Computed values

With ωB97X-D3(BJ), we obtain for the reactant complex of the gas-phase ligand exchange TiH(N(CH3)2)2Cl + SiH4 → TiH2(N(CH3)2)2 + SiH3Cl (in the singlet electronic state) an interatomic distance R(Ti-Cl) for the bond cleaved during the reaction of 2.25 Å, a Mayer bond order of the reaction's scissile Ti–Cl bond of 0.97, an interatomic distance R(Si-H) for the bond cleaved during the reaction of 1.49 Å, a Mayer bond order of the reaction's scissile Si–H bond of 0.92, a Ti–H distance (bond formed in the reaction) of 2.90 Å and a Ti-H MBO (bond formed on reaction) of 0.04.
With ωB97X-D3(BJ), we obtain for the transition state of the gas-phase protolysis Ti(CH3)(NH2)Cl2 + NH3 → Ti(CH3)(NH2)2Cl + HCl (singlet path) a r(Ti–Cl) for the bond being broken of 3.53 Å, a Mayer bond order of the breaking Ti–Cl bond of 0.11, a r(H–N) for the bond being broken of 1.40 Å, a Mayer bond order of the breaking H–N bond of 0.31, a forming Ti–N bond length of 1.98 Å and a Mayer bond order of the incipient Ti···N bond of 0.83.
With ωB97X-D3(BJ), we obtain for the protolysis reaction Ti(CH3)Cl3(g) + CH3CH(CH3)OH(g) → Ti(CH3CH(CH3)O)(CH3)Cl2(g) + HCl(g) a first reactant's reacting Ti–Cl bond length of 2.17 Å, a Mayer bond order of the reacting Ti-Cl bond in the first reactant of 1.15, a Ti partial charge in the first reactant (Hirshfeld scheme) of 0.45 e, a R_H–O (reacting bond in reactant 2) of 0.96 Å and a Mayer's bond order for the reacting hydrogen-oxygen bond in the second-listed reactant of 0.98.